bare TiN(100) surface, reaction RuO4 → RuO3* + O* at a full inhibitor layer of 2,2,6,6-tetramethyl-3,5-heptanedione (enol) (bound by Hthd → C11H19O2* + ½ H2; 1.7 per nm²), less one molecule per cell,, lateral cell area 1.78 nm², under 10 Pa of gas by transition-state theory on optB88-vdW//r2SCAN+rVV10 (remark: not checked against measurements; from a constrained structure, not a true saddle; its electronic state is in doubt; other bonds change too; with estimated vibrations) → log10(k_rev/s⁻¹) at 250 °C -1.0, log10 of the reaction probability at 250 °C 0.0
wurtzite-type CoO(0001) surface with a bridging OH coverage of 5.7 nm⁻² (model of the native oxide of Co), dicarbonyl(cyclopentadienyl)(ethyl)ruthenium adsorbed, 1.40 nm² supercell by transition-state theory on rev-vdW-DF2//r2SCAN+rVV10 (remark: not checked against measurements; this method nearly closes the oxide's gap) → log10 of the first-order rate constant for molecular desorption in s⁻¹ at 150 °C 12.6
unpassivated a-Al2O3 slab without adsorbates, tricarbonyl(trimethylenemethane)ruthenium adsorbed on a full inhibitor layer of (dimethylamino)trimethylsilane (bound by SiMe3(NMe2) → SiC4H12N* + CH3*; 0.9 per nm²), 1.11 nm² supercell by optB88-vdW//r2SCAN+rVV10 (remark: not checked against measurements; one patch of a glass that a learned potential made) → energy of molecular adsorption, with negative values meaning bound -1.10 eV
amorphous HfO2 surface bearing 6.7 OH groups per nm², reaction O-H* + HfCpCl3 → O-HfCl3* + CpH (HfCpCl3 = trichloro(cyclopentadienyl)hafnium) at a full inhibitor layer of acetic acid (bound by AcOH + OH* → C2H3O2* + H2O; 6.7 per nm²), less one molecule per cell,, 1.19 nm² supercell by HSE06-D3(BJ)//r2SCAN+rVV10 (remark: not checked against measurements; a lower path may exist; a surface atom is drawn up, over an unknown barrier; an unconfirmed saddle; one patch of a glass that a learned potential made; the top may be a constrained point on the way into the layer) → ΔE‡ relative to the separated reactants 0.70 eV, activation energy Ea referenced to the adsorbed state 1.98 eV, shift of the transition-state energy by the inhibitor, inhibited less uninhibited surface, each at its best site 2.01 eV
clean (0001) surface of ruthenium, reaction Al(iBu)3 → C12H26Al* + H* (by C-H scission; Al(iBu)3 = triisobutylaluminium) at a full inhibitor layer of butanethiol (bound by BuSH → C4H9S* + ½ H2; 5.7 per nm²), less one molecule per cell,, 1.57 nm² supercell by r2SCAN+rVV10 (remark: an unconfirmed saddle) → dTS(C–H), reacting atoms 1.59 Å, dTS(H–Ru), reacting atoms 1.70 Å, dTS(C–Ru), reacting atoms 2.30 Å
clean (111) surface of copper, bis(ethylcyclopentadienyl)ruthenium adsorbed on a full inhibitor layer of butyltrihydroxysilane (bound by Si(nBu)(OH)3 → SiC4H11O3* + ½ H2; 5.4 per nm²), less one molecule per cell,, 1.48 nm² supercell by rev-vdW-DF2//r2SCAN+rVV10 (remark: not checked against measurements; the reference layer relaxed to a lower form) → energy of molecular adsorption, with negative values meaning bound -0.48 eV
clean (110) surface of tungsten, reaction Ru(EtCp)2 → C14H17Ru* + H* (by C-H scission; Ru(EtCp)2 = bis(ethylcyclopentadienyl)ruthenium) at a full inhibitor layer of aniline (bound by aniline → C6H6N* + ½ H2; 2.7 per nm²), 1.48 nm² supercell by r2SCAN+rVV10 (remark: not checked against measurements; the inhibitors move aside, over an unknown barrier) → ΔE‡ relative to the separated reactants 0.43 eV, activation energy Ea referenced to the adsorbed state 1.46 eV, shift of the transition-state energy by the inhibitor, inhibited less uninhibited surface, each at its best site 4.46 eV, energy of the adsorbed products relative to the separated reactants -0.60 eV
Si(100)-(2×1) with two Cl per dimer, one on each dimer atom, MoOCl4 adsorbed, 1.18 nm² supercell by transition-state theory on HSE06-D3(BJ)//r2SCAN+rVV10 (remark: not checked against measurements) → log10 of the first-order rate constant for molecular desorption in s⁻¹ at 150 °C 11.2, log10 of the first-order rate constant for molecular desorption in s⁻¹ at 250 °C 12.3, log10 of the first-order rate constant for molecular desorption in s⁻¹ at 350 °C 12.9
methylated amorphous SiO2 (a model of SiOCH), with 2.8 Si-CH3 and 1.4 OH per nm², carrying the product of O-H* + Ru(EtCp)(NC4H4) → O-Ru(EtCp)* + pyrrole, reaction Ru(EtCp)* + H2 → RuH* + EtCpH, lateral cell area 1.45 nm², under 10 Pa of gas by transition-state theory on rev-vdW-DF2//r2SCAN+rVV10 (remark: not checked against measurements; from a constrained structure, not a true saddle; one patch of a glass that a learned potential made; the adsorbed and transition states count from slightly different forms of the surface; the reference surface relaxed to a lower form; the slab may have a lower form; with estimated vibrations) → log10(net TOF / s⁻¹) at 150 °C, without competing reactions -32.8, log10(net TOF / s⁻¹) at 250 °C, without competing reactions -24.9, log10(net TOF / s⁻¹) at 350 °C, without competing reactions -19.6, log10(net TOF / s⁻¹) at 450 °C, without competing reactions -15.8
bare Mo(110), reaction C2H5S* → C2H5* + S* at a full inhibitor layer of ethanethiol (bound by EtSH → C2H5S* + ½ H2; 5.9 per nm²), 1.54 nm² cell by transition-state theory on optB88-vdW//r2SCAN+rVV10 (remark: r2SCAN+rVV10 missed its lab check on layers' densities and losses; the products may lie far above their lowest places; with estimated vibrations) → log10(k_rev/s⁻¹) at 250 °C 8.7
native oxide of tungsten, modeled as amorphous WO3 with 4.1 OH per nm², dicarbonyl(methylcyclopentadienyl)(nitrosyl)molybdenum adsorbed, 1.46 nm² supercell by rev-vdW-DF2//r2SCAN+rVV10 (remark: not checked against measurements; one patch of a glass that a learned potential made) → energy of molecular adsorption, with negative values meaning bound -0.75 eV
clean (111) surface of platinum, HfCl4 adsorbed on a full inhibitor layer of trimethoxy(propyl)silane (bound by Si(nPr)(OMe)3 → SiC6H15O3* + ½ H2; 1.8 per nm²), lateral cell area 1.67 nm², under 10 Pa of gas by transition-state theory on r2SCAN+rVV10 (remark: not checked against measurements; with estimated vibrations) → common logarithm of the fraction of sites occupied by the intact molecule at equilibrium at 250 °C, disregarding reactions -0.5
amorphous Si3N4 with 4.3 NH2 and 4.3 NH per nm², reaction [C8H17O3P]H* + Ru(EtCp)2 → [C8H17O3P]Ru(EtCp)* + EtCpH (Ru(EtCp)2 = bis(ethylcyclopentadienyl)ruthenium) at a full inhibitor layer of octylphosphonic acid (bound by OctPO3H2 + NH2* → PC8H18O3* + NH3; 4.3 per nm²), less one molecule per cell,, 1.16 nm² cell, gas at 10 Pa by transition-state theory on rev-vdW-DF2//r2SCAN+rVV10 (remark: not checked against measurements; from a constrained structure, not a true saddle; its edge-sharing tetrahedra may be unusually reactive; one patch of a glass that a learned potential made; the product can fall back, so it assumes a further step that takes 1 s; the reference layer relaxed to a lower form; the separated products may be too high; the slab has a lower form; with estimated vibrations) → log10(net TOF / s⁻¹) at 150 °C, without competing reactions -28.1, log10(net TOF / s⁻¹) at 250 °C, without competing reactions -22.9, log10(net TOF / s⁻¹) at 350 °C, without competing reactions -18.6
a-Si2N2O surface with 1.7 NH2 nm⁻², 3.4 OH nm⁻² and 3.4 NH nm⁻², tetrakis(dimethylamido)hafnium adsorbed on a full inhibitor layer of (dimethylamino)trimethylsilane (bound by SiMe3(NMe2) + H* → SiC3H9* + C2H7N; 2.5 per nm²), less one molecule per cell,, lateral cell area 1.18 nm², under 10 Pa of gas by transition-state theory on rev-vdW-DF2//r2SCAN+rVV10 (remark: not checked against measurements; one patch of a glass that a learned potential made; the slab has a lower form; with estimated vibrations) → common logarithm of the fraction of sites occupied by the intact molecule at equilibrium at 250 °C, disregarding reactions -8.9
wurtzite-phase ZnO(0001) hydroxylated to a coverage of 5.6 bridge-bonded OH per nm², reaction Hf(NMe2)4 → Hf(NMe2)3* + NMe2* (Hf(NMe2)4 = tetrakis(dimethylamido)hafnium) at a full inhibitor layer of butanethiol (bound by BuSH + OH* → C4H9S* + H2O; 5.5 per nm²), lateral cell area 1.44 nm², under 10 Pa of gas by transition-state theory on HSE06-D3(BJ)//r2SCAN+rVV10 (remark: not checked against measurements; from a constrained structure, not a true saddle; the final products' energy is unknown; the polar slab has an unscreened field; with estimated vibrations) → log10(net TOF / s⁻¹) at 150 °C, without competing reactions -120.8, log10(net TOF / s⁻¹) at 250 °C, without competing reactions -99.2, log10(net TOF / s⁻¹) at 350 °C, without competing reactions -84.5
native oxide of molybdenum, modeled as amorphous MoO3 with 4.1 OH per nm², MoCl5 adsorbed on a full inhibitor layer of (dimethylamino)trimethylsilane (bound by SiMe3(NMe2) + H* → SiC3H9* + C2H7N; 2.7 per nm²), less one molecule per cell,, 1.46 nm² supercell by HSE06-D3(BJ)//r2SCAN+rVV10 (remark: not checked against measurements; one patch of a glass that a learned potential made) → energy of molecular adsorption, with negative values meaning bound -1.26 eV
Si-OH/Ge-H-terminated Si0.5Ge0.5(100), every dimer having OH on its Si and H on its Ge, on alternate sides of the row, reaction Ge-H* + MoOCl4 → Ge-Cl* + MoHOCl3, 1.22 nm² supercell by r2SCAN+rVV10 (remark: this method missed its lab check on barriers; one random arrangement of the alloy) → ΔE‡ relative to the separated reactants -0.66 eV